1. ZrWS3Te [P3m1]: LDA heat of formation -0.88 eV per atom